First-principles data

Cu4 Ir1 Ni1 [P4/mmm]
functional: DFT-PBEsol
remark: without LO-TO splitting
maximum zone-center phonon frequency (no LO-TO splitting): 274 cm⁻¹

Ag2 Co3 Cu2 [R3m]
functional: EAM (force field)
remark: without LO-TO splitting
maximum zone-center phonon frequency (no LO-TO splitting): 281 cm⁻¹